Co4 Mn1 Y1 (F-43m) by DFT (r2SCAN) -> formation energy -0.12 eV/atom
Sc2 Te6 Tl3 U1 (C2/m) by r²SCAN+rVV10 -> formation energy -0.99 eV/atom